First-principles data

| Compound | System | Functional | Remark | Result |
|---|---|---|---|---|
| SiBCN glass (H atomic fraction 8%, model stoichiometry Si₂₈B₂₄N₅₄C₈H₁₀) | one CO molecule | transition-state theory on r²SCAN on r²SCAN+rVV10 geometries | not checked against measurements; the glass is a bond-switching model; for the intact gas, which may also react with the glass; may be too low, as a cell with no path isn't counted; uncertain by an order of magnitude or more; a real film may be far more permeable | base-10 logarithm of the dilute-gas permeability P in mol/(m s Pa) at 200 °C, median across 4 cells -29.3; base-10 logarithm of the dilute-gas permeability P in mol/(m s Pa) at 400 °C, median across 4 cells -25.2 |
| organosilicate glass (SiCOH) with one methyl group to three Si (modelled as Si30C10O55H30) | one CO2 molecule, at one cell's bottleneck, in a ring of 11 Si and 11 O atoms, centred 2.1 Å from the nearest atom of the undisturbed glass, closest contact O to H 2.34 Å | transition-state theory on r²SCAN+rVV10 | not checked against measurements; the glass is a bond-switching model; uncertain by an order of magnitude or more; a real film may be far more permeable | log₁₀[P/(mol m⁻¹ s⁻¹ Pa⁻¹)] (that cell, dilute gas, 200 °C) -19.0; log₁₀[P/(mol m⁻¹ s⁻¹ Pa⁻¹)] (that cell, dilute gas, 400 °C) -17.7 |
| Si₄₂C₁₀O₆₄ model of amorphous silicon oxycarbide containing 9 at.% carbon and no hydrogen | one NH3 molecule | transition-state theory on PBE0-D3(BJ) on r²SCAN+rVV10 geometries | not checked against measurements; the glass is a bond-switching model; for the intact gas, which may also react with the glass; uncertain by an order of magnitude or more; a real film may be far more permeable; in some cells a lower path may be missing | base-10 logarithm of the dilute-gas permeability P in mol/(m s Pa) at 200 °C, median across 5 cells -18.9; base-10 logarithm of the dilute-gas permeability P in mol/(m s Pa) at 400 °C, median across 5 cells -17.7; base-10 logarithm of the dilute-gas permeability P in mol/(m s Pa) at 900 °C, median across 5 cells -16.4 |
| amorphous-phase Si₄O₅N₂ | one H2O molecule | transition-state theory on r²SCAN+rVV10 | not checked against measurements; a learned potential made the glass; may hold only below about 10^2 Pa; for the intact gas, which may also react with the glass; uncertain by an order of magnitude or more; a real film may be far more permeable; in some cells a lower path may be missing, or the top is approximate, as no saddle converged | base-10 logarithm of the dilute-gas permeability P in mol/(m s Pa) at 25 °C, median across 5 cells -28.3 |
| amorphous-phase SiO₂ | one triplet O2 molecule, at one cell's bottleneck, in a ring of 9 Si and 9 O atoms, centred 2.66 Å from the nearest atom of the undisturbed glass, closest contact O to O 2.73 Å | transition-state theory on r²SCAN+rVV10 | not checked against measurements; a learned potential made the glass; the search can miss sites where the gas takes an electron or reacts; uncertain by an order of magnitude or more | log₁₀[P/(mol m⁻¹ s⁻¹ Pa⁻¹)] (that cell, dilute gas, 25 °C) -13.3; log₁₀[P/(mol m⁻¹ s⁻¹ Pa⁻¹)] (that cell, dilute gas, 200 °C) -13.6; log₁₀[P/(mol m⁻¹ s⁻¹ Pa⁻¹)] (that cell, dilute gas, 400 °C) -13.7; log₁₀[P/(mol m⁻¹ s⁻¹ Pa⁻¹)] (that cell, dilute gas, 900 °C) -13.7 |
| hydrogenated amorphous silicon nitride (SiN:H) with 20% H (modelled as Si44N62H26) | one NH3 molecule, at one cell's bottleneck, in a ring of 7 Si and 7 N atoms, centred 1.45 Å from the nearest atom of the undisturbed glass, closest contact H to H 1.67 Å | transition-state theory on r²SCAN+rVV10 | not checked against measurements; the glass is a bond-switching model; bonds of the glass change; may hold only below about 10^0 Pa; for the intact gas, which may also react with the glass; a lower path may be missing; uncertain by an order of magnitude or more; a real film may be far more permeable | log₁₀[P/(mol m⁻¹ s⁻¹ Pa⁻¹)] (that cell, dilute gas, 25 °C) -61.6 |
| hydrogenated amorphous silicon (a-Si:H) containing 10% hydrogen (H₁₂Si₁₀₈ supercell) | one NH3 molecule, at one cell's bottleneck, in a ring of 17 Si atoms, centred 0.81 Å from the nearest atom of the undisturbed glass, closest contact H to H 1.64 Å | transition-state theory on r²SCAN+rVV10 | not checked against measurements; a learned potential made the glass; for the intact gas, which may also react with the glass; uncertain by an order of magnitude or more; a real film may be far more permeable | log₁₀[P/(mol m⁻¹ s⁻¹ Pa⁻¹)] (that cell, dilute gas, 200 °C) -28.2; log₁₀[P/(mol m⁻¹ s⁻¹ Pa⁻¹)] (that cell, dilute gas, 400 °C) -24.5 |
| porous organosilicate glass (SiCOH) with two methyl groups to three Si (modelled as Si27C18O45H54) | one CH4 molecule, at one cell's bottleneck, centred 2.66 Å from the nearest atom of the undisturbed glass, closest contact H to H 2.25 Å | transition-state theory on r²SCAN+rVV10 | not checked against measurements; the glass is a bond-switching model; one of the path's saddles is unconfirmed, so the barrier may be too low; uncertain by an order of magnitude or more; a real film may be far more permeable | log₁₀[P/(mol m⁻¹ s⁻¹ Pa⁻¹)] (that cell, dilute gas, 25 °C) -11.6; log₁₀[P/(mol m⁻¹ s⁻¹ Pa⁻¹)] (that cell, dilute gas, 200 °C) -12.1; log₁₀[P/(mol m⁻¹ s⁻¹ Pa⁻¹)] (that cell, dilute gas, 400 °C) -12.3 |
| amorphous organosilica (SiCOH) with a quarter of its siloxane linkages replaced by Si-CH₂-Si (represented by Si₃₂C₁₆O₄₈H₃₂) | one Ne atom, at one cell's bottleneck, in a ring of 7 Si and 7 O atoms, centred 2.46 Å from the nearest atom of the undisturbed glass, closest contact Ne to O 2.57 Å | transition-state theory on r²SCAN+rVV10 | not checked against measurements; the glass is a bond-switching model; uncertain by an order of magnitude or more; a real film may be far more permeable | log₁₀[P/(mol m⁻¹ s⁻¹ Pa⁻¹)] (that cell, dilute gas, 25 °C) -15.2; log₁₀[P/(mol m⁻¹ s⁻¹ Pa⁻¹)] (that cell, dilute gas, 200 °C) -14.6; log₁₀[P/(mol m⁻¹ s⁻¹ Pa⁻¹)] (that cell, dilute gas, 400 °C) -14.3 |
| non-crystalline SiC hydrogenated to 42 at.% H (cell formula Si₄₀C₄₄H₆₀) | one H2 molecule, at one cell's bottleneck, in a ring of 11 Si and 11 C atoms, centred 1.59 Å from the nearest atom of the undisturbed glass, closest contact H to H 1.66 Å | transition-state theory on r²SCAN+rVV10 | not checked against measurements; the glass is a bond-switching model; uncertain by an order of magnitude or more; a real film may be far more permeable | log₁₀[P/(mol m⁻¹ s⁻¹ Pa⁻¹)] (that cell, dilute gas, 25 °C) -27.6; log₁₀[P/(mol m⁻¹ s⁻¹ Pa⁻¹)] (that cell, dilute gas, 200 °C) -22.2; log₁₀[P/(mol m⁻¹ s⁻¹ Pa⁻¹)] (that cell, dilute gas, 400 °C) -19.5 |
| amorphous SiOCN with 11% H (modelled as Si40O40N18C10H14) | one CO2 molecule | transition-state theory on rev-vdW-DF2 on r²SCAN+rVV10 geometries | not checked against measurements; the glass is a bond-switching model; may hold only below about 10^3 Pa; for the intact gas, which may also react with the glass; uncertain by an order of magnitude or more; a real film may be far more permeable | base-10 logarithm of the dilute-gas permeability P in mol/(m s Pa) at 25 °C, median across 5 cells -29.5 |
| glassy phosphosilicate network of composition Si₃₂P₄O₇₄ with 0.125 P atoms per Si | one H2O molecule | transition-state theory on r²SCAN+rVV10 | not checked against measurements; the glass is a bond-switching model; uncertain by an order of magnitude or more; a real film may be far more permeable; in some cells a lower path may be missing, or one of the path's saddles is unconfirmed, so the barrier may be too low | base-10 logarithm of the dilute-gas permeability P in mol/(m s Pa) at 200 °C, median across 5 cells -17.9; base-10 logarithm of the dilute-gas permeability P in mol/(m s Pa) at 400 °C, median across 5 cells -17.1; base-10 logarithm of the dilute-gas permeability P in mol/(m s Pa) at 900 °C, median across 5 cells -16.2 |
| amorphous-phase ZrO₂ | one Ar atom, at one cell's bottleneck, centred 2.23 Å from the nearest atom of the undisturbed glass, closest contact Ar to O 2.59 Å | transition-state theory on r²SCAN+rVV10 | not checked against measurements; a learned potential made the glass; bonds of the glass change; what the saddle joins is unconfirmed; the barrier is only a lower bound for its path; uncertain by an order of magnitude or more; a real film may be far more permeable | log₁₀[P/(mol m⁻¹ s⁻¹ Pa⁻¹)] (that cell, dilute gas, 25 °C) -101.9; log₁₀[P/(mol m⁻¹ s⁻¹ Pa⁻¹)] (that cell, dilute gas, 200 °C) -69.4; log₁₀[P/(mol m⁻¹ s⁻¹ Pa⁻¹)] (that cell, dilute gas, 400 °C) -52.9 |
| fluorosilicate glass (SiOF) with 7% F (modelled as Si36F8O68) | one H2O molecule, at one cell's bottleneck, in a ring of 8 Si and 8 O atoms, centred 1.72 Å from the nearest atom of the undisturbed glass, closest contact H to F 1.91 Å | transition-state theory on r²SCAN+rVV10 | not checked against measurements; the glass is a bond-switching model; may hold only below about 10^4 Pa; uncertain by an order of magnitude or more; a real film may be far more permeable | log₁₀[P/(mol m⁻¹ s⁻¹ Pa⁻¹)] (that cell, dilute gas, 25 °C) -18.7 |
| amorphous-phase AlN | one He atom, at one cell's bottleneck, in a ring of 4 Al and 4 N atoms, centred 1.69 Å from the nearest atom of the undisturbed glass, closest contact He to Al 1.82 Å | transition-state theory on r²SCAN+rVV10 | not checked against measurements; a learned potential made the glass; uncertain by an order of magnitude or more; a real film may be far more permeable | log₁₀[P/(mol m⁻¹ s⁻¹ Pa⁻¹)] (that cell, dilute gas, 25 °C) -51.4; log₁₀[P/(mol m⁻¹ s⁻¹ Pa⁻¹)] (that cell, dilute gas, 200 °C) -37.4; log₁₀[P/(mol m⁻¹ s⁻¹ Pa⁻¹)] (that cell, dilute gas, 400 °C) -30.3 |
| borophosphosilicate glass with three B and two P to 14 Si (modelled as Si28B6P4O75) | one Xe atom | transition-state theory on r²SCAN on r²SCAN+rVV10 geometries | not checked against measurements; the glass is a bond-switching model; uncertain by an order of magnitude or more; a real film may be far more permeable; in some cells a lower path may be missing, or counted from a lower form of the glass | base-10 logarithm of the dilute-gas permeability P in mol/(m s Pa) at 25 °C, median across 5 cells -62.8; base-10 logarithm of the dilute-gas permeability P in mol/(m s Pa) at 200 °C, median across 5 cells -45.0; base-10 logarithm of the dilute-gas permeability P in mol/(m s Pa) at 400 °C, median across 5 cells -35.9; base-10 logarithm of the dilute-gas permeability P in mol/(m s Pa) at 900 °C, median across 5 cells -26.7 |
| amorphous SiCN:H dielectric whose H atomic fraction is 21% (represented by Si₄₆N₃₂C₂₆H₂₈) | one H2O molecule, at one cell's bottleneck, in a ring of 9 Si, 4 C and 5 N atoms, centred 1.68 Å from the nearest atom of the undisturbed glass, closest contact H to N 1.52 Å | transition-state theory on r²SCAN+rVV10 | not checked against measurements; the glass is a bond-switching model; for the intact gas, which may also react with the glass; uncertain by an order of magnitude or more; a real film may be far more permeable | log₁₀[P/(mol m⁻¹ s⁻¹ Pa⁻¹)] (that cell, dilute gas, 200 °C) -22.9; log₁₀[P/(mol m⁻¹ s⁻¹ Pa⁻¹)] (that cell, dilute gas, 400 °C) -20.7 |
| amorphous HfSiO4 | one H2 molecule | transition-state theory on rev-vdW-DF2 on r²SCAN+rVV10 geometries | not checked against measurements; a learned potential made the glass; uncertain by an order of magnitude or more; a real film may be far more permeable; in some cells the top is approximate, as no saddle converged | base-10 logarithm of the dilute-gas permeability P in mol/(m s Pa) at 25 °C, median across 5 cells -25.7; base-10 logarithm of the dilute-gas permeability P in mol/(m s Pa) at 200 °C, median across 5 cells -21.2; base-10 logarithm of the dilute-gas permeability P in mol/(m s Pa) at 400 °C, median across 5 cells -18.8; base-10 logarithm of the dilute-gas permeability P in mol/(m s Pa) at 900 °C, median across 5 cells -16.4 |
| a-C:H (36 at.% H, C₉₆H₅₄) | one Kr atom, at one cell's bottleneck, centred 1.64 Å from the nearest atom of the undisturbed glass, closest contact Kr to H 2.14 Å | transition-state theory on r²SCAN+rVV10 | not checked against measurements; the glass is a bond-switching model; uncertain by an order of magnitude or more; a real film may be far more permeable | log₁₀[P/(mol m⁻¹ s⁻¹ Pa⁻¹)] (that cell, dilute gas, 25 °C) -54.8; log₁₀[P/(mol m⁻¹ s⁻¹ Pa⁻¹)] (that cell, dilute gas, 200 °C) -39.9; log₁₀[P/(mol m⁻¹ s⁻¹ Pa⁻¹)] (that cell, dilute gas, 400 °C) -32.3 |
| sp²-bonded amorphous BN | one HF molecule, at one cell's bottleneck, in a ring of 9 B and 9 N atoms, centred 2.15 Å from the nearest atom of the undisturbed glass, closest contact H to N 1.45 Å | transition-state theory on r²SCAN+rVV10 | not checked against measurements; the glass is a bond-switching model; may hold only below about 10^2 Pa; for the intact gas, which may also react with the glass; uncertain by an order of magnitude or more; a real film may be far more permeable | log₁₀[P/(mol m⁻¹ s⁻¹ Pa⁻¹)] (that cell, dilute gas, 25 °C) -16.9 |
| amorphous SiOₓ with x = 1.75 (modelled as Si40O70) | one Ar atom, at one cell's bottleneck, in a ring of 7 Si and 6 O atoms, centred 2.44 Å from the nearest atom of the undisturbed glass, closest contact Ar to O 2.71 Å | transition-state theory on r²SCAN+rVV10 | not checked against measurements; the glass is a bond-switching model; may hold only below about 10^5 Pa; uncertain by an order of magnitude or more; a real film may be far more permeable | log₁₀[P/(mol m⁻¹ s⁻¹ Pa⁻¹)] (that cell, dilute gas, 25 °C) -25.2 |
| amorphous SiCN:H dielectric whose H atomic fraction is 39% (represented by Si₃₆N₂₂C₂₈H₅₄) | one Xe atom | transition-state theory on r²SCAN on r²SCAN+rVV10 geometries | not checked against measurements; the glass is a bond-switching model; uncertain by an order of magnitude or more; a real film may be far more permeable | base-10 logarithm of the dilute-gas permeability P in mol/(m s Pa) at 25 °C, median across 5 cells -45.3; base-10 logarithm of the dilute-gas permeability P in mol/(m s Pa) at 200 °C, median across 5 cells -33.9; base-10 logarithm of the dilute-gas permeability P in mol/(m s Pa) at 400 °C, median across 5 cells -28.1 |
| amorphous SiO₂ with one OH group per six Si atoms (Si₃₆O₇₅H₆ model) | one H2O molecule, at one cell's bottleneck, in a ring of 12 Si and 12 O atoms, centred 2.13 Å from the nearest atom of the undisturbed glass, closest contact H to O 1.93 Å | transition-state theory on r²SCAN+rVV10 | not checked against measurements; the glass is a bond-switching model; may hold only below about 10^1 Pa; a lower path may be missing; uncertain by an order of magnitude or more; a real film may be far more permeable | log₁₀[P/(mol m⁻¹ s⁻¹ Pa⁻¹)] (that cell, dilute gas, 25 °C) -18.7 |
| amorphous-phase Si₂N₂O | one Kr atom, at one cell's bottleneck, in a ring of 5 Si, 4 N and 1 O atoms, centred 2.04 Å from the nearest atom of the undisturbed glass, closest contact Kr to Si 2.46 Å | transition-state theory on r²SCAN+rVV10 | not checked against measurements; a learned potential made the glass; uncertain by an order of magnitude or more; a real film may be far more permeable | log₁₀[P/(mol m⁻¹ s⁻¹ Pa⁻¹)] (that cell, dilute gas, 25 °C) -126.5; log₁₀[P/(mol m⁻¹ s⁻¹ Pa⁻¹)] (that cell, dilute gas, 200 °C) -85.2; log₁₀[P/(mol m⁻¹ s⁻¹ Pa⁻¹)] (that cell, dilute gas, 400 °C) -64.3; log₁₀[P/(mol m⁻¹ s⁻¹ Pa⁻¹)] (that cell, dilute gas, 900 °C) -43.2 |